orthorhombic MoI2 (molybdenum diiodide) (space group Cmce) | PBE0 (remark: it relaxed far from the starting structure) | total magnetic moment per atom: 0.0 Bohr magnetons per atom
orthorhombic ZnSb (space group Pbca) | r²SCAN | elastic modulus C33: 104 GPa | elastic modulus C44: 23.0 GPa | elastic modulus C66: 37.6 GPa
zircon-type erbium orthophosphate | revPBE+D3 | ω_max(Γ) with LO-TO splitting: 1158 1/cm
Tm2CdS4 (space group Fd-3m) | HSEsol | E_form: -1.9 eV per atom